amorphous InGaZnO4, In atom (neighbours O at 2.08, 2.10, 2.16, 2.20 and 2.25 Å; nearest metal Ga at 2.92 Å; 5.0 Å from the defect) at an O vacancy (charge +1; the missing O was bonded to 3 In; nearest metals In at 1.9 Å, In at 2.0 Å, In at 2.2 Å, Zn at 3.1 Å and In at 3.2 Å) by HSE06 on r2SCAN geometries (remark: a learned potential made the glass; it may ionize in a larger cell; this form is never the stable one in HSE06) => net s spin on the atom (in its PAW sphere) 0.004 electrons, net p spin on the atom (in its PAW sphere) 0.002 electrons, net d spin on the atom (in its PAW sphere) 0.000 electrons